Calculations on a Pca2_1 HfO₂ (110) slab in vacuum (8 cation layers) (polar axis [001], H₂O-covered surfaces (2 H₂O/36 Å² each)) with one-shot HSE06 on r²SCAN+rVV10 orbitals and geometries (remark: not checked against measurements; sensitive to the arrangement of H) yield a change in ionisation energy from the bare film (from the bulk band edge, mean of both faces) of 0.53 eV.
With optB86b-vdW, we obtain for parallel-aligned 2L InSe under interlayer sliding from AbbA-BccB to AbbA-CaaC stacking (anion sites in capitals, lowest plane first, at a biaxial strain of -1%) (remark: not checked against measurements; sensitive to the choice of valence shells) an interlayer binding energy of 18.83 meV/Å², a sliding barrier of 18.66 meV per unit cell, a sliding barrier per area of 1.359 meV/Å² and a peak interlayer shear stress of 297 MPa.
Calculations on an O atom (bonded to 4 Zn; 2.64 Å from the defect) at an O vacancy holding one H (charge -1; as H on metal; the missing O was bonded to 2 In and 1 Zn; nearest metals In at 2.1 Å, In at 2.1 Å, Zn at 2.2 Å, Zn at 2.7 Å and Zn at 3.6 Å) in low-density a-InGaZnO₄ (ρ = 4.75 g/cm³) with r2SCAN (remark: not checked against measurements; a learned potential made the glass; metals trap two of the electrons, and in HSE06 such forms are almost never as stable as charge +1; without the cell's charged background, about 0.2 eV higher per unit of positive charge; with the core hole its sign may differ) yield an initial-state O 1s binding-energy shift (relative to its element's mean in the defect-free film) of -0.33 eV and an initial-state O 1s binding-energy shift (relative to the same atom without the defect) of -0.23 eV.
Calculations on chlorine on oxygen's site in a stack of monoclinic HfO₂(001) sandwiched between TaC(001) electrodes (site coordinated to 2 Hf and 1 Ta, 2.3 Å from the electrode's surface plane at interface 1, 7.5×10¹³ cm⁻²) with LAK (remark: one site in one model; another form of the defect shifts it differently; includes a wider rearrangement of the stack; only its sign was checked against measurements) yield a shift of the electron barrier (positive if the effective work function rises) of 0.39 eV.
With LAK on r²SCAN geometries, we obtain for the P63mc phase of ZnO incorporating 2.6×10²¹ Ti atoms per cm³ in place of 6.25% of its Zn atoms (neutral dopants on a regular lattice, r2SCAN cell of the dopant-free crystal, SOC off) (remark: not checked against measurements; dopant states pin the Fermi level, so the carrier count is an estimate) a Fermi level above the conduction band edge (undoped host with as many electrons in rigid bands) of 1.628 eV and a density of states at the Fermi level (undoped host with as many electrons in rigid bands) of 3e+21 per eV per cm³.
With rev-vdW-DF2, we obtain for the O adatom on Rh(100) (adsorbate density 10.4 O nm⁻² (6/cell), lowest-energy position of the weakest-bound atom, remaining adsorbates on the surface) (remark: the layer reconstructs the surface, and other reconstructions may be lower) a vibrational frequency of O in the fixed host (lowest of three modes) of 356 cm⁻¹, a vibrational frequency of O in the fixed host (middle of three modes) of 389 cm⁻¹ and a vibrational frequency of O in the fixed host (highest of three modes) of 470 cm⁻¹.
Calculations on gaseous SeCl (name: selenium monochloride) with ωB97M-V without VV10//ωB97X-D3(BJ) (remark: not checked against measurements) yield a mean static electronic polarizability of 6.27 Å³.
With PBEsol on HSE06 geometries, we obtain for C on O's site next to C on Si's site in alpha-quartz SiO2 [P3221] (charge +1, spin 1/2, about C1 symmetry, nucleus: Si with 3 O at 1.60 to 1.62 Å and 1 C at 1.93 Å, 1.93 Å from the atom with the most spin) a net spin on the atom (in its Voronoi cell) of 0.010 electrons.
With PBE0-D3(BJ)//ωB97X-D3(BJ), we obtain for gaseous ZrH3 (name: zirconium trihydride) (remark: not checked against measurements; a ground state's spin is unsure) an adiabatic electron affinity of 0.78 eV and an anion vertical detachment energy of 0.89 eV.
With r²SCAN-D4//ωB97X-D3(BJ), we obtain for the gas-phase EI fragmentation MoI₂ + e⁻ → [MoI]⁺ + I + 2e⁻ (remark: not checked against measurements; includes a large, rough spin-orbit shift) a thermochemical threshold energy at 0 K of 10.45 eV.
Calculations on a cluster of 4 Co atoms on the bare TiC(100) surface (most stable cluster geometry obtained, surface reaction not included) with r²SCAN+rVV10 (remark: this method missed its lab check; rests on an intact structure that is metastable against reacting with the surface; the reference is hcp Co, though this method puts fcc lower) yield an energy per atom relative to the bulk metal of 1.05 eV.
With RPBE, we obtain for N2 adsorbed on bare Ru(0001) (coverage 0.99 per nm², intact) (remark: the same calculation in r2SCAN+rVV10 missed its lab check) an adsorption energy (negative if bound) of -0.34 eV.
Calculations on the aqueous oxidation of the Si-H bond of Si(OSiH3)3-H (a cluster model of silicon's native oxide) by HO2⁻ (3 extra explicit H2O, [etchant] = 1 M, multistep oxidation pathway) with PBE0-D3(BJ)/SMD//B3LYP-D4 (remark: this method missed its lab check; the change with temperature is unreliable) yield a log10 of the Eyring rate per bond in s⁻¹ (80 °C, 1 mol/L of etchant) of 3.7.
With r²SCAN ΔSCF on r²SCAN+rVV10 geometries, we obtain for a Cl atom (bonded to Hf; one of 2 alike) of intact adsorbed HfCl4 on (111) surface of iridium with 25% of its fcc hollows occupied by oxygen in a 2×2 superstructure (adsorbed at a surface density of 0.98 × 10¹⁴ per cm²) (remark: not checked against measurements) a core-level Cl 2p3/2 binding-energy shift (relative to Cl bonded to Hf in gaseous HfCl4, after adding the adsorbate-free surface's work function) of -2.46 eV, an initial-state part of the Cl 2p3/2 shift (relative to Cl bonded to Hf in gaseous HfCl4, after adding the adsorbate-free surface's work function) of -0.48 eV and a final-state (screening) part of the Cl 2p3/2 shift (relative to Cl bonded to Hf in gaseous HfCl4, after adding the adsorbate-free surface's work function) of -1.98 eV.
With PBEsol, we obtain for tetragonal (P42/nmc) ZrO2 with Al on 6.25% of the cation sites, compensating vacancies on 1.56% of the O sites and uncompensated vacancies on 3.12% of the O sites (stress-free, one quasi-random Zr30Al2O61 cell) (remark: the same calculation in r2SCAN+rVV10 missed its lab check) a mean static permittivity (at fixed strain) of 42.5, a lowest principal static permittivity (at fixed strain) of 22.3, a middle principal static permittivity (at fixed strain) of 48.4 and a highest principal static permittivity (at fixed strain) of 57.0.
Calculations on SnNbS₂ [P6₃/mmc, No. 194] (crystal structure from r2SCAN) with LAK + Boltzmann transport with a constant mean free path (remark: the same calculation in r2SCAN missed its lab check; the mean Hall coefficient's sign depends on the scattering that is assumed; so anisotropic that a polycrystal's value can lie far from the mean) yield an ordinary weak-field Hall coefficient at 295 K (negative if electron-like) (field along a) of 1.57 ×10⁻¹⁰ m³/C, an ordinary weak-field Hall coefficient at 295 K (negative if electron-like) (field along c) of -2.36 ×10⁻¹⁰ m³/C and an ordinary weak-field Hall coefficient at 295 K (negative if electron-like) (averaged over directions) of 0.261 ×10⁻¹⁰ m³/C.
With rev-vdW-DF2, we obtain for CO2 adsorbed on Mo(110) precovered with 5.3 C per nm² (1.12 nm² cell) (remark: the surface itself rearranges; the layer has a lower arrangement that the search missed) a net Bader charge on the adsorbate of -1.35 e, a work function change on adsorption of 0.14 eV and a highest harmonic wavenumber of the adsorbate of 1150 cm-1.
Calculations on Sc₃Cu₄Si₄ [Immm, No. 71] (r2SCAN-relaxed structure, a < b < c) with PBEsol + Boltzmann transport with a constant mean free path (remark: not checked against measurements) yield a transverse orbital magnetoresistance Δρ/ρ (averaged over three axes, with field times mean free path at 100 T nm) of 1.1 %, a transverse orbital magnetoresistance Δρ/ρ (averaged over three axes, with field times mean free path at 1000 T nm) of 31 %, a longitudinal orbital magnetoresistance Δρ/ρ (averaged over three axes, with field times mean free path at 100 T nm) of 0.37 % and a longitudinal orbital magnetoresistance Δρ/ρ (averaged over three axes, with field times mean free path at 1000 T nm) of 5.9 %.
With HSE06+D3(BJ)//r²SCAN+rVV10, we obtain for Cu_4/Si(100)-(2×1) with each dimer capped by one NH₂ and one H, all NH₂ groups lying along one side of the row (most stable cluster geometry obtained, surface reaction not included) (remark: the same calculation in r2SCAN+rVV10 missed its lab check; an atom lies within the surface; rests on an intact structure that is metastable against reacting with the surface) a binding energy per atom against free atoms (positive if bound) of 2.44 eV and an energy to split into adsorbed clusters of 2 and 2 atoms of 0.78 eV.
With HSE06, we obtain for P on Ti's site in tetragonal BaTiO3 [P4mm] (remark: the perfect host is probably unstable at 0 K; this method missed its lab check) a highest stable charge of 1 e and a lowest stable charge of 0.00 e.
Calculations on the reaction Hf(NMe2)4 → C8H23HfN4* + H* (by C-H scission; Hf(NMe2)4 = tetrakis(dimethylamido)hafnium) at a full inhibitor layer of (dimethylamino)trimethylsilane (bound by SiMe3(NMe2) + H* → SiC3H9* + C2H7N; 2.5 per nm²) on disordered RuO2 layer on Ru(0001), with 3.8 OH per nm² (a model of ruthenium's native oxide) (1.57 nm² cell) with r²SCAN+rVV10 (remark: not checked against measurements; one patch of a glass that a learned potential made) yield a transition-state energy (relative to the separated reactants) of 0.44 eV, an activation barrier (from the adsorbed state) of 1.16 eV, a shift of the transition-state energy by the inhibitor (inhibited less uninhibited surface, each at its best site) of 2.75 eV and a reaction energy (from the separated reactants to the adsorbed products) of -0.19 eV.
Calculations on an O atom (neighbours In at 2.11 Å (which has 6 O), In at 2.13 Å (4 O), In at 2.18 Å (6 O), In at 2.26 Å (5 O); 2.7 Å from the defect) at an O vacancy holding two H (charge 0; as two H on metals; the missing O was bonded to 4 In; nearest metals In at 2.1 Å, In at 2.2 Å, In at 2.3 Å, In at 2.3 Å and In at 3.4 Å) in amorphous In-Ga-Zn-O (In:Ga:Zn = 10:1:1) with r2SCAN (remark: not checked against measurements; a learned potential made the glass; with the core hole its sign may differ) yield an initial-state O 1s binding-energy shift (relative to its element's mean in the defect-free film) of 0.17 eV and an initial-state O 1s binding-energy shift (relative to the same atom without the defect) of 0.32 eV.
With r2SCAN, we obtain for a Ga atom (with a share of the trapped electrons; neighbours O at 1.85, 1.87 and 1.90 Å; nearest metal In at 2.80 Å; 1.52 Å from the defect) at an O vacancy holding one H (charge -1; as H on metal; the missing O was bonded to 2 In and 1 Ga; nearest metals Ga at 1.5 Å, In at 1.7 Å, In at 2.3 Å, Ga at 3.8 Å and In at 3.9 Å) in amorphous In-Ga-Zn-O (In:Ga:Zn = 2:1:1) (remark: not checked against measurements; a learned potential made the glass; metals trap two of the electrons, and in HSE06 such forms are almost never as stable as charge +1; without the cell's charged background, about 0.2 eV higher per unit of positive charge; with the core hole its sign may differ) an initial-state Ga 1s binding-energy shift (relative to its element's mean in the defect-free film) of 0.16 eV and an initial-state Ga 1s binding-energy shift (relative to the same atom without the defect) of 0.32 eV.
With RPBE-D3(0) on r²SCAN+rVV10 geometries, we obtain for one Ne atom on substrate-free graphene with a hexagonal six-vacancy cluster and O_C substitutions at its 6 rim sites (remark: r2SCAN+rVV10 missed its lab check on the few such cases measured) an adsorption energy (in its physisorption well, negative if bound) of -0.045 eV.
With LDA on r²SCAN+rVV10 geometries, we obtain for a shorted capacitor of tetragonal (P4mm) PbTiO3 (001) between Pt(001) electrodes (17 cation planes thick, ending in PbO, fcc Pt strained to fit the film, abrupt single-domain model, with Sr in place of all the outermost cations at its top interface) (remark: not checked against measurements; carriers spilled into the film in r2SCAN+rVV10, so barriers and fields reflect a pinned band edge, not the interface; such voltages were far off in lab checks, mostly with the wrong sign) a built-in voltage (top electron barrier minus bottom, at zero displacement field) of -0.42 V.
Calculations on gaseous Mn2(CO)10 in the saturated vapor over solid Mn2(CO)10 (molecular crystal, space group C2/c, 2 formula units per primitive cell) with rev-vdW-DF2 (remark: this method missed its lab check on differences between like compounds; melting and decomposition are ignored; this method overstates metal-organics' vapor pressures, on average over tenfold; this functional's sublimation energies depend on the pseudopotentials) yield a mole fraction (at the temperature where the vapor pressure is 1 Torr) of 1.
With transition-state theory on rev-vdW-DF2//r²SCAN+rVV10 (no better than guessing on published processes), we obtain for the initial uptake of tricarbonyl(trimethylenemethane)ruthenium after the inhibitor bis(dimethylamino)dimethylsilane (100 Pa; a layer with a one-molecule gap in each cell wherever it stays) on bare Ru(0001) versus β-Si3N4(0001) with 6.0 OH and 6.0 NH per nm² (precursor at 10 Pa) (remark: this method missed its lab check on sticking probabilities; first steps on ideal surfaces, not a film's selectivity; the slab has a lower form; this approach missed its lab check on selectivity; uptake on Ru(0001) may be too high) a log10 of the uptake rate on Ru(0001) over that on hydroxylated Si3N4 (150 °C) of 15.1.
With PBE0-D3(BJ)//ωB97X-D3(BJ), we obtain for ion-pair production in the gas phase (e + TiCl₄(PH₃) → PH₃⁺ + TiCl₄⁻ + e) (remark: not checked against measurements) a thermochemical threshold energy at 0 K of 7.13 eV.
With RPBE + transition-state theory with r²SCAN vibrations, we obtain for the Al adatom on Al/Cu-terminated D513 Cu2Al3(10-10) (unreconstructed, termination with the lowest surface energy) (remark: the same calculation in r2SCAN missed its lab check on pure metals' adatoms; this ideal face wouldn't be stable in equilibrium) a log10 of the defect's own diffusion coefficient in cm²/s at 300 °C (along [010]) of -9.5.
With harmonic transition-state theory on r²SCAN+rVV10//rev-vdW-DF2, we obtain for the surface reaction CH₂CC(ads) → CH₂C(ads) + C(ads) on Ru/Si-terminated, CsCl-structured RuSi(110) (remark: the same calculation in rev-vdW-DF2 missed its lab check on barriers) a log10 of the forward rate constant in s⁻¹ (200 °C) of -2.2, a log10 of the forward rate constant in s⁻¹ (300 °C) of 0.3, a log10 of the forward rate constant in s⁻¹ (400 °C) of 2.1 and a log10 of the backward rate constant in s⁻¹ (300 °C, per site at unit coverages) of 0.6.
With HSE06 on r²SCAN geometries, we obtain for an O atom (neighbours Ga at 1.86 Å (which has 3 O), In at 2.09 Å (6 O), In at 2.29 Å (5 O), In at 2.37 Å (6 O); 2.78 Å from the defect) at an O vacancy (charge +1; the missing O was bonded to 1 In and 2 Ga; nearest metals Ga at 1.8 Å, Ga at 2.1 Å, In at 2.3 Å, In at 3.1 Å and In at 3.5 Å) in amorphous indium-gallium oxide (2:1 In:Ga) (remark: a learned potential made the glass; it may ionize in a larger cell; this form is never the stable one in HSE06) a net s spin on the atom (in its PAW sphere) of 0.006 electrons and a net p spin on the atom (in its PAW sphere) of 0.054 electrons.
Calculations on benzotriazole adsorbed on bare C54-TiSi2(001) (coverage 0.64 per nm², intact) with r²SCAN+rVV10 (remark: not checked against measurements; the thin slab distorts; the surface is metastable, as it has a lower form) yield an adsorption energy (negative if bound) of -2.34 eV.